- La2Rh in R-3m: DFT (PBEsol) (remark: doubtful: it relaxed to a cell whose proportions differ from the given one's by over 8%) computed band gap 0.00 eV